Crystal  Space group  System  Method  Remark  Result
180° domain boundary on (213̄0) in wurtzite AlP  -  an IDB* with a kink every 2½ cells, whose step moves those kinks, at +3% biaxial strain across the polar axis  HSE06 on r2SCAN+rVV10 geometries  not checked against measurements  domain wall energy per unit area 183.3 mJ/m²; areal energy barrier for rigid domain-wall motion by one step 142.1 mJ/m²
the gas-phase reaction Al(Me-amd)(CH3)2 → Al(CH3NC(CH2)NCH3)(CH3) + CH4  -  Me-amd: N,N'-dimethylacetamidinate  ωB97M-V//PBE0-D3(BJ)  not checked against measurements  molar reaction enthalpy at 298 K 134.9 kJ/mol
TiN(111) with a mixed O/OH termination (O:OH = 2:1) filling all sites of the next N layer  -  reacted OH (split into O (on Ti) and H2O (with OH from the slab, with no bond to the surface)), coverage 1.08 per nm²  r2SCAN on r2SCAN+rVV10 geometries  an idealized termination; other products may be lower  work function of the adsorbate-covered surface 4.32 eV
amorphous InGaZnO4 of low density (5.24 g/cm³)  -  Ga atom (bonded to 5 O; 3.65 Å from the defect) at an O vacancy holding one H (charge -1; as H on metal; the missing O was bonded to 2 In and 2 Zn; nearest metals In at 1.7 Å, Zn at 1.8 Å, In at 2.1 Å, Zn at 2.3 Å and Ga at 3.4 Å)  LAK on r2SCAN geometries  such values missed their lab check; a learned potential made the glass; it may ionize in a larger cell; metals trap two of the electrons, and in HSE06 such forms are almost never as stable as charge +1  ⁷¹Ga C_Q 20.5 MHz
Ir(CH₂CHCH₂)₃/CH₃CH(CH₃)OH thermal ALD process for Ir on Ir(111)  -  doses: 10 Pa for 2 s then 100 Pa for 10 s, with 5 s purges  a mean-field microkinetic model on optB88-vdW//rev-vdW-DF2 (worse than guessing on published processes)  this model missed its lab check; the precursor already loosens a ligand as it lands; the model has no sink for the precursor's carbon, so any that stays limits growth; unlimited, CVD-like growth from an endless supply of gas, with solid C favoured  net growth per cycle (GPC) of Ir at 400 °C 1.1 atoms/nm²
fluorosilicate glass (SiOF) with 7% F (modelled as Si36F8O68)  -  reaction Si-O + H2 → Si-H + H-O of one molecule with one Si-O bond, at one 1.62 Å bond picked as typical, with the attacked Si bonded to 4 O, and the leaving O to 2 Si at an angle of 150° to the bond  PBE0-D3(BJ) on r2SCAN+rVV10 geometries  not checked against measurements; the glass is a bond-switching model  reactant complex energy with respect to the isolated molecule and the empty glass -0.15 eV
rock salt AlN with Ga on 50% of the cation sites  -  stress-free, one quasi-random Al24Ga24N48 cell  r2SCAN+rVV10  this method missed its lab check  energy referenced to the wurtzite polymorph 642.7 meV per formula unit
chlorine-on-oxygen substitutional defect in In₂O₃ (amorphous)  -  at an O site originally bonded to In at 2.10 Å, In at 2.18 Å, In at 2.21 Å, In at 2.22 Å  HSE06 (relaxed in HSE06)  a learned potential made the glass; not checked against measurements; one site in one model  energy of reaction of ½Cl₂ with the oxygen vacancy of charge +2 to give a filled site of charge +1 (Fermi level at the bottom of the conduction band, negative if energetically favourable) -0.64 eV
short-circuited thin-film capacitor of (001)-oriented P4mm KNbO₃ contacted by the SrO planes of two SrRuO₃(001) electrodes  -  17 cation planes thick, ending in NbO2, cubic perovskite SrRuO3 strained to fit the film, abrupt single-domain model  r2SCAN+rVV10  not checked against measurements  mid-film ε⊥ (vs. bulk clamped to the film's in-plane lattice) -0.8 %; mean out-of-plane polar shift between the cation and anion sublattices in the bulk 0.14 Å
NiSi  Pnma  freestanding nanowire (growth direction [010], diameter 0.8 nm), 14 atoms per repeat, as Ni7Si7, 300 K, current along the wire  PBEsol on rescaled r2SCAN geometries  not checked against measurements; partly reconstructed from the ideal cut; functionals differ widely on its moments; its moments gain little, and may vanish with more k-points  ballistic conductance Gb 4.29 G₀; Sharvin conductance per unit area 0.670 ×10¹⁵ S/m²; (G_bal/A)/(G_bal/A)_bulk 1.16; (σ/τ)/(σ/τ)_bulk at equal constant τ 0.730
amorphous oxide with a metal composition of In:Ga:Zn = 2:1:1  -  Zn atom (bonded to 4 O at 1.86 to 2.11 Å), defect-free, quenched sample 3  HSE06 on r2SCAN geometries  such values missed their lab check; a learned potential made the glass; the sign means little, as η is near 1  nuclear quadrupole coupling constant C_Q of ⁶⁷Zn -27.3 MHz
gas-phase dissociative electron attachment e⁻ + SnCl2(OMe) → SnCl2 + OCH3⁻  -  -  PBE0-D3(BJ)//ωB97X-D3(BJ)  not checked against measurements  thermodynamic threshold (T = 0 K) -0.15 eV
monoclinic (P21/c) Hf0.5Zr0.5O2 with Gd on 6.25% of the cation sites and Ta on 6.25% of the cation sites  -  stress-free, one quasi-random Hf14Zr14Gd2Ta2O64 cell  DFT (LDA)  not checked against measurements  energy referenced to the polar Pca21 structure -35.4 meV per formula unit
B2 IrLu  Pm3̄m  r2SCAN structure  PBEsol + Boltzmann transport with a constant mean free path  the same calculation in r2SCAN missed its lab check; the mean Hall coefficient's sign depends on the scattering that is assumed  initial slope dρ_H/dB of the ordinary Hall resistivity at 295 K (negative if electron-like) -0.501 ×10⁻¹⁰ m³/C
Σ11 (113)[11̄0] symmetric tilt grain boundary of CaF2-structured CoSi₂ with substitutional Al on Si sites  -  1.07 solute atoms per nm²  DFT (r2SCAN)  not checked against measurements  most-stable-site segregation energy, bulk CoSi₂ same-site reference, negative when bound -0.64 eV
substitutional Br at the Nb site 4.1 Å below the Si-terminated NbSi₂(101̄2) surface  -  Br relaxes off the site  r2SCAN+rVV10 on rescaled rev-vdW-DF2 geometries  the same calculation in rev-vdW-DF2 missed its lab check on pure metals; a host atom moved far off its site  substitution energy ΔE_sub (Br source: HBr gas minus 0.5 H₂, Nb sink: solid Nb) 6.21 eV
reaction Mo((CH3)3CN)2(N(CH3)2)2* → Mo((CH3)3CN)2(CH3NCH2)(N(CH3)2)* + H* on Mo(110) precovered with 24.0 B per nm²  -  1.75 nm² cell  harmonic transition-state theory on optB88-vdW//rev-vdW-DF2  the same calculation in rev-vdW-DF2 missed its lab check on clean surfaces' barriers; the barrier may be too high, as the path starts above the reactants' lowest state; the search may have missed a lower arrangement of the layer  base-10 logarithm of the forward reaction rate constant in s⁻¹ at 200 °C -4.8; base-10 logarithm of the forward reaction rate constant in s⁻¹ at 300 °C -1.7; base-10 logarithm of the forward reaction rate constant in s⁻¹ at 400 °C 0.5; log10 kb (s⁻¹ per site, unit coverages) at 300 °C -2.7; log10 of the reactive sticking coefficient at 300 °C 0.0
Ti2N  P42/mnm  Al migration by the vacancy mechanism, on Ti's site, paired with a vacancy of Ti  RPBE on r2SCAN geometries  not checked against measurements; activation energies built on it missed their lab check  migration barrier in all three dimensions 2.23 eV; peak energy of the highest impurity–vacancy exchange step, measured from the most strongly bound impurity–vacancy pair 0.81 eV
bare W(110) slab  -  surface W atom (bonded to 10 W, and to Ga of the adsorbate; level with the adsorbate-free surface's top heavy atom; one of 3 alike) beside reacted GaMe3 (split into CH3Ga (on W) and 2 × CH3 (on W)), coverage 0.88 per nm²  RPBE ΔSCF on r2SCAN+rVV10 geometries  its lab check passed, but had no case like this; other products may be lower  tungsten 4f7/2 electron binding energy below the Fermi level after calibration against a single experimental peak 31.02 eV; W 4f7/2 relative binding energy (substrate line set to zero) -0.37 eV
chlorinated monoclinic HfO2(-111), with 9.2 Cl per nm²  -  reaction Hf* + 4 Cl* + 2 H2(g) → Hf vacancy + HfH2Cl2(g) + 2 HCl(g) at a top Hf atom (originally bonded to 4 O and 3 Cl), 1.31 nm² cell  HSE06-D3(BJ)//r2SCAN+rVV10  r2SCAN+rVV10 missed its lab check on which materials etch; includes the strain of a crowded layer; may include a rearrangement of the surface  energy of the overall reaction per atom removed 5.85 eV
amorphous oxide with a metal composition of In:Ga:Zn = 1:3:2  -  O atom (bonded to 2 Ga and 1 Zn; 3.71 Å from the defect) at interstitial H (charge -1; as a hydroxyl; nearest metals Ga at 2.4 Å, Zn at 2.6 Å, In at 3.0 Å, Ga at 3.1 Å and Zn at 3.3 Å)  DFT (r2SCAN)  not checked against measurements; a learned potential made the glass; metals trap two of the electrons, and in HSE06 such forms are almost never as stable as charge +1; includes a lasting rearrangement of the glass; without the cell's charged background, about 0.2 eV higher per unit of positive charge; with the core hole its sign may differ  O 1s binding energy shift in the initial-state approximation, relative to the O mean in the pristine film -0.22 eV; initial-state O 1s core-level binding energy shift relative to the same atom in the defect-free structure -0.29 eV
atomic Cl adsorbed on a free monolayer of MoS2, with one top S in 16 missing  -  coverage 0.72 per nm²  ωB97M-V//r2SCAN+rVV10  not checked against measurements  adsorption energy (negative if bound) -3.69 eV; adsorption energy referenced to half a gas-phase Cl₂ molecule -2.44 eV
gadolinium and niobium co-doped HfO₂, monoclinic P21/c polymorph, 6.25% and 6.25% of cation sites respectively  -  stress-free, one quasi-random Hf28Gd2Nb2O64 cell  DFT (r2SCAN)  -  mean static relative permittivity at constant strain 18.9; smallest principal value of εr^S (static) 15.3; ε2^S (static, ε1^S ≤ ε2^S ≤ ε3^S, principal values) 19.8; largest principal static dielectric constant at fixed strain 21.6
transition structure for gas-phase silyl-group transfer between TaCl₅ and SiH₄ to form Ta(SiH₃)Cl₄ and HCl  -  singlet path  ωB97X-D3(BJ)  -  d(Ta–Cl) of the breaking bond 2.81 Å; Mayer bond order of the breaking Ta–Cl bond 0.39; d(H–Si) of the breaking bond 2.06 Å; Mayer bond order of the breaking H–Si bond 0.11; d(Ta–Si) of the forming bond 2.68 Å; BO_Mayer(Ta–Si) of the forming bond 0.86